Computed values

P42/nmc tetragonal HfO$_{2}$ containing 6.25% barium and 12.5% niobium on the metal sites, stress-free, one quasi-random Hf26Nb4Ba2O64 cell
functional: r2SCAN+rVV10
remark: the tetragonal cell is distorted, and is tetragonal only on average; the cell is held, and may deform if free
effective polar phonon frequency: 253 cm-1